Simulation summary

compound & theory & remark & substitutional N energy relative to the most stable N site there [eV] & energy of N in the interstitial position above its ground-state configuration there [eV] \\
\hline
N diffusion along the Mo Σ13(431)[-111] symmetric tilt GB (bcc) & DFT (r2SCAN) & this method missed its lab check & 0.70 & 0.00 \\